formula, space group, functional, remark, enthalpy of mixing ΔH_mix from the P-3m1 end members CrMoN₂ and CrWN₂ [meV/atom]
Cr₄MoW₃N₈, #164, PBEsol, doubtful: the cell and its end members may not have kept one structure, -1.758